DFT results

Task: estimate the r2SCAN result for Pt2CuGa (Pmmm).
Answer: DOS within ~0.2 eV of EF 0.243 states/eV per atom, average electron speed at the Fermi level 8.951 10⁵ m/s, direction-averaged Drude plasma frequency 6.669 eV and directionally averaged resistivity–mean free path product 11.35 10⁻¹⁶ Ω m²

Task: estimate the LDA (VWN) result for Nb3Rh (Pm-3n).
Answer: DOS within ~0.2 eV of EF 0.804 states/eV per atom

Q: What does r2SCAN give for NbZrN (P4/nmm)?
A: The DOS within ~0.2 eV of EF is 0.558 states/eV per atom, the direction-averaged Drude plasma frequency is 4.949 eV, the basal-plane Drude plasma energy ħω_p is 5.861 eV, the directionally averaged resistivity–mean free path product is 11.69 10⁻¹⁶ Ω m² and the resistivity–mean free path product in the basal plane is 8.630 10⁻¹⁶ Ω m².

Q: What does PBEsol give for Ca2Co3Ag (R-3m)?
A: The DOS within ~0.2 eV of EF is 0.789 states/eV per atom, the spin polarisation near the Fermi level is -50.26 %, the shear modulus (VRH average) is 42.28 GPa, the VRH-averaged elastic modulus E is 110.0 GPa, the elastic tensor component C11 is 159.5 GPa and the elastic tensor component C12 is 77.31 GPa.

Task: estimate the MS2 result for PtZn2Cu (Cmmm).
Answer: DOS within ~0.2 eV of EF 0.279 states/eV per atom and average electron speed at the Fermi level 8.575 10⁵ m/s

Q: What does HSE06 give for MgYAl4 (Immm)?
A: The DOS within ~0.2 eV of EF is 0.321 states/eV per atom.

Task: estimate the r2SCAN+SOC result for Fe3Al (Fm-3m).
Answer: DOS within ~0.2 eV of EF 0.931 states/eV per atom, max. atomic spin moment ms 2.627 μB and maximum on-site orbital magnetic moment (absolute value) 0.075 μB
In the lab, Fe3Al (Fm-3m) shows an ordered moment of 1.46 μB (for Fe, Fe II site, average).

Task: estimate the optB86b-vdW result for B1 ScS (-2.25% [001] uniaxial strain, lateral dimensions fixed).
Answer: DOS within ~0.2 eV of EF 0.512 states/eV per atom, average electron speed at the Fermi level 7.383 10⁵ m/s, strain energy Es 8.479 meV/atom and uniaxial stress σ (positive in tension) -6.946 GPa

Task: estimate the LDA result for Al2In (C2/m).
Answer: DOS within ~0.2 eV of EF 0.433 states/eV per atom

Q: What does OFR2 give for Ta3TiW4 (Cmmm)?
A: The DOS within ~0.2 eV of EF is 1.040 states/eV per atom.

Q: What does r2SCAN give for Ti2TaNi (P4/mmm)?
A: The DOS within ~0.2 eV of EF is 0.807 states/eV per atom and the average electron speed at the Fermi level is 2.685 10⁵ m/s.

Q: What does mBEEF give for V2CIn (P63/mmc)?
A: The DOS within ~0.2 eV of EF is 0.659 states/eV per atom.

Task: estimate the PBEsol result for Nb5Mo3 (P4/mmm) (+2% equibiaxial strain in (100)).
Answer: DOS within ~0.2 eV of EF 0.803 states/eV per atom, strain energy Es 17.28 meV/atom and average in-plane normal stress (+ tensile, − compressive) 7.800 GPa

Task: estimate the MS-PBEl result for Sc2HfZn6 (P6/mmm).
Answer: DOS within ~0.2 eV of EF 0.700 states/eV per atom

Task: estimate the rev-vdW-DF2 result for CuIn4 (Pm-3m) (remark: doubtful).
Answer: DOS within ~0.2 eV of EF 0.376 states/eV per atom

Q: What does HISS+SOC give for IrGe2 (I4/mcm)?
A: The DOS within ~0.2 eV of EF is 0.240 states/eV per atom and the energy difference ΔE with respect to the Fm-3m phase is 87.31 meV/atom.

Q: What does optPBE-vdW give for Co2NiIn2 (R3m) (remark: doubtful: it relaxed to a cell whose proportions differ from the given one's by over 8%)?
A: The DOS within ~0.2 eV of EF is 1.139 states/eV per atom, the spin polarisation near the Fermi level is -65.56 % and the max. atomic spin moment ms is 1.522 μB.

Q: What does rVV10 give for TaSe2 (R-3m)?
A: The DOS within ~0.2 eV of EF is 0.579 states/eV per atom and the average electron speed at the Fermi level is 4.681 10⁵ m/s.

Task: estimate the PBEsol+D3(BJ) result for SrMgAgSn2 (I-4m2) (+3% [001] uniaxial strain).
Answer: DOS within ~0.2 eV of EF 0.217 states/eV per atom, strain energy Es 5.669 meV/atom and uniaxial stress σ (positive in tension) 2.494 GPa

Q: What does BEEF-vdW give for WAl3 (P4/mmm) (remark: doubtful)?
A: The DOS within ~0.2 eV of EF is 0.500 states/eV per atom and the average electron speed at the Fermi level is 5.682 10⁵ m/s.

Task: estimate the LDA result for HfNi2Si2 (I4/mmm) (under 15 GPa pressure).
Answer: DOS within ~0.2 eV of EF 0.507 states/eV per atom

Q: What does HSE06 give for GaGeSb (P-3m1)?
A: The DOS within ~0.2 eV of EF is 0.044 states/eV per atom, the shear modulus (VRH average) is 37.12 GPa, the VRH-averaged elastic modulus E is 91.20 GPa, the elastic tensor component C11 is 107.0 GPa, the elastic tensor component C12 is 31.13 GPa and the elastic tensor component C13 is 26.02 GPa.

Task: estimate the LDA result for CaTiCu2 (P4/mmm).
Answer: DOS within ~0.2 eV of EF 1.042 states/eV per atom, average electron speed at the Fermi level 2.469 10⁵ m/s, max. atomic spin moment ms 0.000 μB and spin polarisation near the Fermi level 10.95 %

Q: What does HSE12s give for ScZn2 (P6/mmm)?
A: The DOS within ~0.2 eV of EF is 0.510 states/eV per atom and the average electron speed at the Fermi level is 6.350 10⁵ m/s.

Task: estimate the vdW-DF3-opt2 result for TiMoTaSe6 (P3m1).
Answer: DOS within ~0.2 eV of EF 0.469 states/eV per atom

Task: estimate the optB86b-vdW result for MgMoPt6 (P4/mmm).
Answer: DOS within ~0.2 eV of EF 0.690 states/eV per atom

Q: What does LAK give for YScAu (I4mm)?
A: The DOS within ~0.2 eV of EF is 1.330 states/eV per atom and the average electron speed at the Fermi level is 2.523 10⁵ m/s.

Task: estimate the PBEsol result for MgLaAl2 (P4/mmm).
Answer: DOS within ~0.2 eV of EF 0.472 states/eV per atom, shear modulus (VRH average) 42.38 GPa, VRH-averaged elastic modulus E 101.8 GPa, elastic tensor component C11 102.0 GPa, elastic tensor component C12 21.30 GPa and elastic tensor component C13 39.01 GPa

Q: What does optB88-vdW give for NbCrCo (Imma)?
A: The DOS within ~0.2 eV of EF is 1.393 states/eV per atom.

Task: estimate the AM05+SOC result for Co2Sn3 (P-3m1) (in the unit cell of Co2In3).
Answer: DOS within ~0.2 eV of EF 0.549 states/eV per atom

Task: estimate the PBEsol result for CrIr5 (Cmmm) (remark: doubtful: two programs disagree under PBEsol).
Answer: DOS within ~0.2 eV of EF 0.777 states/eV per atom and max. atomic spin moment ms 1.150 μB

Task: estimate the r2SCAN result for CuRh2Zn (I-4m2).
Answer: DOS within ~0.2 eV of EF 0.687 states/eV per atom, average electron speed at the Fermi level 2.677 10⁵ m/s, spin polarisation near the Fermi level -22.71 %, max. atomic spin moment ms 0.546 μB, ħω_p,c 2.960 eV and directionally averaged resistivity–mean free path product 15.37 10⁻¹⁶ Ω m²